Within detailed balance with unit sticking on optB88-vdW//rev-vdW-DF2, Al(CH3)2I at Al-terminated ZrAl3(110) (D0₂₃ phase) (remark: the same calculation in rev-vdW-DF2 missed its lab check on binding energies; some starts fell apart, so it may be short-lived) is found to have a log10 of the desorption rate constant in s⁻¹ at 200 °C of 3.6, a log10 of the desorption rate constant in s⁻¹ at 300 °C of 6.1 and a log10 of the desorption rate constant in s⁻¹ at 400 °C of 7.8.
Within HSE06 ΔSCF on r2SCAN+rVV10 geometries, a C atom (in C3H9Si; bonded to 3 H and Si; one of 3 alike) of reacted SiMe3F (split into C3H9Si (on O) and F (on Hf)) on clean monoclinic HfO2(-111) surface (areal coverage of 0.76 per square nanometer) (remark: not checked against measurements; other products may be lower) is found to have a core-level C 1s binding-energy shift (relative to C bonded to 3 H and Si in gaseous SiMe3F) of -0.84 eV.
Within r2SCAN+rVV10, one He atom in amorphous SiOₓ with x = 1.5 (modelled as Si44O66) (at one cell's bottleneck, in a ring of 7 Si and 5 O atoms, centred 2.28 Å from the nearest atom of the undisturbed glass, closest contact He to O 2.38 Å) (remark: not checked against measurements; the glass is a bond-switching model) is found to have a permeation barrier (highest point on the lowest-barrier path through the glass, relative to the free gas) of 0.17 eV, a diffusion barrier (highest point on the lowest-barrier path through the glass, relative to the lowest-energy site) of 0.22 eV and a ΔZPE (permeation barrier) of 0.04 eV.
gaseous InF3(OMe2) (name: (dimethyl ether)trifluoroindium) was studied in G0W0@ωB97X-D3(BJ)//ωB97X-D3(BJ) (remark: not checked against measurements), where its EB of occupied level 8 (numbered from the HOMO, degenerate levels grouped) equals 15.8 eV, its EB of occupied level 9 (numbered from the HOMO, degenerate levels grouped) equals 18.0 eV, its EB of occupied level 10 (numbered from the HOMO, degenerate levels grouped) equals 18.0 eV, its EB of occupied level 11 (numbered from the HOMO, degenerate levels grouped) equals 18.5 eV, its EB of occupied level 12 (numbered from the HOMO, degenerate levels grouped) equals 22.9 eV and its EB of occupied level 13 (numbered from the HOMO, degenerate levels grouped) equals 25.3 eV.
Within harmonic transition-state theory on RPBE//rev-vdW-DF2, the reaction HCOOH* → CHOH* + O* on Ru(0001) precovered with 1.3 cod per nm² (1.59 nm² cell, cod: 1,5-cyclooctadiene) (remark: any barrier to entering the layer is left out) is found to have a log10 of the probability of reaction per impinging gas molecule at 300 °C, provided the layer does not block it of -11.8.
Within HSE06 on r2SCAN geometries, a Zn atom (bonded to 4 O; 3.43 Å from the defect) at an O vacancy holding one H (charge +1; as H on metal; the missing O was bonded to 1 In and 3 Zn; nearest metals Zn at 2.0 Å, Zn at 2.2 Å, In at 2.6 Å, Zn at 2.7 Å and Zn at 3.2 Å) in amorphous In-Zn mixed oxide with a molar In-to-Zn ratio of 1:5 (remark: such values missed their lab check; a learned potential made the glass) is found to have a C_Q (e²qQ/h) of ⁶⁷Zn of -10.9 MHz.
Within HISS, the V_O+H complex in a-InNbO with In:Nb = 5:1 (site mean, EF set to the CBM, μ values = ½E(O2) and ½E(H2)) (remark: a learned potential made the glass; not checked against measurements; single trapped electrons weren't searched, and may be lower in hybrids) is found to have an E_f (q = +1) of 3.64 eV.
the dissociation of SiH3Cl* into SiH3* and Cl* on the Si-terminated NbSi2(10-12) surface precovered with 13.7 Si atoms/nm² (simulation cell of 1.53 nm² in the surface plane) was studied in rev-vdW-DF2 (remark: not checked against measurements; the surface itself rearranges; the layer has a lower arrangement that the search missed), where its surface reaction energy ΔE, each adsorbate in its own cell equals -0.93 eV.
Within binary-encounter-Bethe (BEB) theory on Hartree-Fock orbitals with an ωB97M-V threshold, gaseous NiMe2(tmeda) (name: dimethyl(tetramethylethylenediamine)nickel) (remark: not checked against measurements) is found to have a Maxwell-averaged electron ionisation rate coefficient ⟨σv⟩ at Te = 2 eV of 1.4e-15 m³/s, a Maxwell-averaged electron ionisation rate coefficient ⟨σv⟩ at Te = 3 eV of 7.5e-15 m³/s, a Maxwell-averaged electron ionisation rate coefficient ⟨σv⟩ at Te = 5 eV of 3.9e-14 m³/s and a Maxwell-averaged electron ionisation rate coefficient ⟨σv⟩ at Te = 10 eV of 1.9e-13 m³/s.
Within r2SCAN+rVV10, the reaction La-O + H2 → La-H + H-O of one molecule with one La-O bond in amorphous La2Si2O7 (at one 2.36 Å bond picked for a low transition state and for a low product, with the attacked La bonded to 7 O, and the leaving O to 3 La at angles of 109° and 110° to the bond) (remark: barely checked against measurements; a learned potential made the glass; probably about 0.2 eV too low, to judge by coupled cluster on molecules; the search is unsure in glasses with a metal; the attacked bond doesn't fully break) is found to have a transition-state energy relative to the gas-phase molecule and pristine glass of 0.34 eV.
Within LAK on r2SCAN geometries, InAs (F-43m) with a substitutional calcium concentration of 1.1×10²¹ cm⁻³ (6.25% of the indium sublattice) (periodically repeated neutral impurity, at the pure host's r2SCAN+rVV10 lattice constants, SOC not included) (remark: the same calculation in HSE06 missed its lab check) is found to have a calculated hole-induced band gap change in the pristine host (jellium model, equal carrier density) of 0.009 eV, a shift of the absorption edge to higher energy in the dopant-free host with the same number of holes in jellium of 0.541 eV, a conductivity effective mass of the undoped host with an equal hole concentration in jellium of 0.521 m_0 and an unscreened plasma energy of the pristine host with as many holes and a uniform compensating background charge of 1.72 eV.
Within r2SCAN with semicore states, an O atom (bonded to 1 Ga and 2 Zn at 1.81 to 1.92 Å) (the higher in coupling of 2 such) in amorphous Ga-Zn mixed oxide with a molar Ga-to-Zn ratio of 1:5 (quenched sample no. 6, free of defects) (remark: such values missed their lab check; a learned potential made the glass) is found to have a ¹⁷O C_Q of 4.29 MHz.